Crystal, Space group, Functional, Compression modulus [GPa]
TiRh2Zn, P4/mmm, HSE06, 203